DFT results

Crystal & Case & Functional & Result \\
\hline
gaseous VOCl3 & name: trichlorooxovanadium & ωB97X-D3(BJ) & V Hirshfeld charge 0.45 e; O Hirshfeld charge -0.21 e; charge on each chlorine atom by Hirshfeld partitioning -0.08 e \\
gaseous VO(OH)3⁺ & doublet, cation of: trihydroxooxovanadium & ωB97X-D3(BJ) & V Hirshfeld charge 0.78 e; Hirshfeld charge of the lone O atom attached to the central V atom -0.17 e; lowest charge on any coordinated OH group from Hirshfeld population analysis 0.02 e; max. Hirshfeld charge per OH ligand 0.35 e; net Hirshfeld spin population at the V site -0.05; spin population (Hirshfeld) of the terminal oxygen attached to the central vanadium 0.10 \\
gaseous V(OiPr)3 & name: triisopropoxovanadium & ωB97X-D3(BJ) & V Hirshfeld charge 0.51 e; least positive Hirshfeld charge on one isopropoxo ligand -0.18 e; most positive Hirshfeld charge on one isopropoxo ligand -0.15 e; net Hirshfeld spin population at the V site 1.90; lowest Hirshfeld spin population on one isopropoxo ligand 0.01; highest Hirshfeld spin population on one isopropoxo ligand 0.04 \\
gaseous V(NEtMe)3⁺ & doublet, rearranged, cation of: tris(ethylmethylamido)vanadium & ωB97X-D3(BJ) & V Hirshfeld charge 0.47 e; net Hirshfeld spin population at the V site 1.12 \\
gaseous V(NEtMe)2⁻ & quintet, anion of: bis(ethylmethylamido)vanadium & ωB97X-D3(BJ) & V Hirshfeld charge -0.12 e; Hirshfeld charge on each ethylmethylamido ligand -0.44 e; net Hirshfeld spin population at the V site 3.69; Hirshfeld spin population on each ethylmethylamido ligand 0.15 \\
gaseous V(OH)2 & name: dihydroxovanadium & ωB97X-D3(BJ) & V Hirshfeld charge 0.43 e; q$_{Hirshfeld}$ per OH ligand -0.22 e; net Hirshfeld spin population at the V site 2.99; spin population of each hydroxido ligand (Hirshfeld) 0.01 \\
gaseous VO(OiPr)2⁺ & singlet, cation of: diisopropoxooxovanadium & ωB97X-D3(BJ) & V Hirshfeld charge 0.90 e; Hirshfeld charge of the lone O atom attached to the central V atom -0.21 e; Hirshfeld charge on each isopropoxo ligand 0.16 e \\
gaseous V(NH2)4 & name: tetraamidovanadium & ωB97X-D3(BJ) & V Hirshfeld charge 0.48 e; Hirshfeld charge on each NH2 ligand -0.12 e; net Hirshfeld spin population at the V site 0.98; spin population per NH2 ligand (Hirshfeld) 0.01 \\